SOGGA run on GeSb2Te4 (Pbam), neutral Sb-on-Ge antisite, 28-atom cell, from the pure elements (remark: doubtful: it includes the strain energy of another functional's geometry) finished: energy of formation = 0.1 eV